rev-vdW-DF2 run on subsurface interstitial F under the Si-terminated CoSi2(111) surface, the most weakly bound atom of an adsorbed layer of 10.1 F atoms/nm² (5 per cell), with the others left on the surface, most stable site 2.58 to 5.16 Å deep finished: height of F above the clean surface's top atoms = -3.37 Å, distance from F to the nearest Si = 1.82 Å, distance from F to the nearest Co = 1.97 Å, distance from F to the nearest other F of the layer = 5.10 Å, Bader charge of F = -0.95 e
ωB97M-V without VV10//ωB97X-D3(BJ) run on gaseous Fe(CO)3(N2), name: tricarbonyl(dinitrogen)iron finished: dipole moment = 2.71 D